DFT results

Formula	Space group	measured	Method	Result
GaRuO4	I41md	-	r2SCAN	density ρ 6.30 g/cm3; ΔE vs. competing phases 4 meV/atom; cohesive energy (E_coh) 4.88 eV per atom
Sb2AsS2	C2/m	density = 5.21 g/cm³ (pääkkönenite, X-ray density)	r²SCAN+rVV10	density ρ 5.18 g/cm3; ΔE vs. competing phases -9 meV/atom; cohesive energy (E_coh) 3.19 eV per atom
Cu5Au4	I4/mmm	-	r2SCAN	density ρ 14.30 g/cm3; ΔE vs. competing phases 9 meV/atom; cohesive energy (E_coh) 3.73 eV per atom; electronic DOS g(E_F) 0.26 per eV per atom
Mg2ZnAs2	P3m1	-	r²SCAN+rVV10	density ρ 4.42 g/cm3; ΔE vs. competing phases 5 meV/atom; cohesive energy (E_coh) 2.89 eV per atom
Hg8Zn3NiTe12	P1	-	r²SCAN+rVV10	density ρ 7.35 g/cm3; ΔE vs. competing phases 29 meV/atom; cohesive energy (E_coh) 2.14 eV per atom
ScZr	P-6m2	-	r2SCAN	density ρ 4.72 g/cm3; ΔE vs. competing phases 37 meV/atom; cohesive energy (E_coh) 4.83 eV per atom; electronic DOS g(E_F) 1.26 per eV per atom
ThPt4Ga6	P-6m2	-	r2SCAN	density ρ 12.62 g/cm3; ΔE vs. competing phases 12 meV/atom; cohesive energy (E_coh) 4.96 eV per atom; electronic DOS g(E_F) 0.33 per eV per atom
Ni2O3	R-3c	Ni2O3 (phase not stated): density = 4.83 g/cm³	r2SCAN	density ρ 6.17 g/cm3; cohesive energy (E_coh) 4.63 eV per atom; electronic DOS g(E_F) 0.32 per eV per atom
HfGe	Pnma	-	PBEsol	density ρ 11.71 g/cm3; ΔE vs. competing phases -1 meV/atom; electronic DOS g(E_F) 0.18 per eV per atom
Ag16In8Al8OSe31	P1	-	r2SCAN	density ρ 5.35 g/cm3; ΔE vs. competing phases 38 meV/atom; cohesive energy (E_coh) 3.39 eV per atom
Ga10Ge2O19	P1	-	r2SCAN	density ρ 4.89 g/cm3; ΔE vs. competing phases 58 meV/atom; cohesive energy (E_coh) 4.88 eV per atom
CrAlSi	I4mm	-	r2SCAN	density ρ 4.66 g/cm3; ΔE vs. competing phases 90 meV/atom; cohesive energy (E_coh) 4.06 eV per atom; electronic DOS g(E_F) 0.33 per eV per atom
Cu2HgSiTe2Se2	C2	-	r2SCAN	density ρ 6.35 g/cm3; ΔE vs. competing phases 33 meV/atom; cohesive energy (E_coh) 3.06 eV per atom
Ce2Ni21B6	Fm-3m	-	r2SCAN	density ρ 8.80 g/cm3; ΔE vs. competing phases 13 meV/atom; cohesive energy (E_coh) 5.24 eV per atom; electronic DOS g(E_F) 0.75 per eV per atom
Cs2Co3S4	Ibam	-	r2SCAN	density ρ 4.29 g/cm3; ΔE vs. competing phases -46 meV/atom; cohesive energy (E_coh) 3.90 eV per atom
LiZr31Ga16	Fmm2	-	r2SCAN	density ρ 6.72 g/cm3; ΔE vs. competing phases 33 meV/atom; cohesive energy (E_coh) 5.14 eV per atom; electronic DOS g(E_F) 0.84 per eV per atom
LaAg(CO3)2	Pmc21	-	r²SCAN+rVV10	density ρ 4.92 g/cm3; ΔE vs. competing phases 26 meV/atom; cohesive energy (E_coh) 5.96 eV per atom
Cu16In7Al8AsSe16S16	P1	-	r²SCANh	density ρ 4.74 g/cm3; ΔE vs. competing phases 55 meV/atom
Na2Mg3I8	R-3m	-	r²SCAN+rVV10	density ρ 4.07 g/cm3; ΔE vs. competing phases 38 meV/atom; cohesive energy (E_coh) 2.75 eV per atom
Mg2SCl2	P-3m1	-	r²SCAN+rVV10	density ρ 2.48 g/cm3; ΔE vs. competing phases 3 meV/atom; cohesive energy (E_coh) 3.88 eV per atom
scheelite-type hafnium orthosilicate	-	density = 7.76 g/cm³ (scheelite type)	r2SCAN	density ρ 7.71 g/cm3; ΔE vs. competing phases 71 meV/atom; cohesive energy (E_coh) 7.11 eV per atom
tungstenite (tungsten disulphide)	P63/mmc	density = 7.5 g/cm³ (tungstenite, hexagonal, 283 K), cohesive energy = 5.78 eV per atom	r2SCAN	density ρ 7.19 g/cm3; ΔE vs. competing phases -907 meV/atom; cohesive energy (E_coh) 5.53 eV per atom
Nb3Te2	I4/mmm	-	LDA	density ρ 8.27 g/cm3; ΔE vs. competing phases 17 meV/atom; electronic DOS g(E_F) 0.51 per eV per atom
kesterite Ag2CdSnSe4	-	Ag2CdSnSe4 (orthorhombic, Cmc21): density = 5.821 g/cm³ (calculated from X-ray cell)	r²SCAN+rVV10	density ρ 5.74 g/cm3; cohesive energy (E_coh) 3.13 eV per atom